r2SCAN with HSE06 band edges run on crystalline MgZr–a-HfO2 interface, with 2 interfacial O atoms per nm² (remark: a learned potential made the glass; doubtful) finished: ΦBp = 4.454 eV